Calculated properties

According to DFT-PBEsol, Fe_Al at the 1/2⟨110⟩ edge dislocation in aluminium (Fm-3m) (Burgers vector b = 1/2⟨110⟩, ξ = ⟨112⟩, glide on (111), linear defect density of 1 per 9.8 Å) has a distance from Fe to its nearest atom (at the core) of 2.53 Å, a Löwdin charge of Fe (at the core) of 0.44 e, a distance of its best site from the core's centre of 3.6 Å and an excess Voronoi volume of its best site in the clean core of -2.0 %.
According to DFT-r2SCAN, Fe substituting for Ga at a c-type threading screw dislocation (TSD) in gallium mononitride (P6_3mc) (screw dislocation, b = [0001], line parallel to b, lowest-energy core configuration found, 1 defect per 10.4 Å of dislocation length) (remark: an electronic state is unsure) has a distance from Fe to its nearest atom (at the core, charge +1) of 1.86 Å, a Löwdin charge of Fe (at the core, charge +1) of 1.27 e, a Hirshfeld moment of Fe (at the core, charge +1) of 3.28 μB, a distance of its best site from the core's centre (charge +1) of 1.7 Å and an excess Voronoi volume of its best site in the clean core (charge +1) of 7.6 %.
At the DFT-r2SCAN level, 30° Shockley partial dislocation with an Fe interstitial in elemental silicon (Fd-3m) (Burgers vector 1/6⟨112⟩, line along ⟨110⟩, glide plane (111), core structure: glide set, with its core atoms paired along the line, one defect per 15.4 Å of line) shows a distance from Fe to its nearest atom (at the core, charge +1) of 2.37 Å, a Löwdin charge of Fe (at the core, charge +1) of 0.75 e, a Hirshfeld moment of Fe (at the core, charge +1) of 2.41 μB, a distance of its best site from the core's centre (charge +1) of 4.7 Å and an excess Voronoi volume of its best site in the clean core (charge +1) of -2.2 %.
According to DFT-r2SCAN, Fe_Ga at the As core of the 90° Shockley partial dislocation in gallium monoarsenide (F-43m) (Burgers vector 1/6⟨112⟩, line along ⟨110⟩, glide plane (111), core structure: glide set, with the double-period reconstruction, one defect per 16.0 Å of line) has a distance from Fe to its nearest atom (in the bulk, charge -1) of 2.42 Å, a Löwdin charge of Fe (in the bulk, charge -1) of 0.96 e and a Hirshfeld moment of Fe (in the bulk, charge -1) of 3.33 μB.
At the DFT-PBEsol level, Fe on W's site at the 1/2⟨111⟩ screw dislocation in W (Im-3m) (Burgers vector 1/2⟨111⟩, line along ⟨111⟩, one defect per 8.2 Å of line) shows a distance from Fe to its nearest atom (in the bulk) of 2.71 Å, a Löwdin charge of Fe (in the bulk) of 0.52 e and a Hirshfeld moment of Fe (in the bulk) of 2.21 μB.